Computed values

Compound; Theory; Remark; Formation energy [eV per atom]; lab value
2H β-GaSe; PET-MAD-S 1.6 (machine-learned potential); doubtful: it includes the strain energy of another functional's geometry; -0.69; GaSe (phase not stated): formation enthalpy = -38.5 kcal/mol (298 K)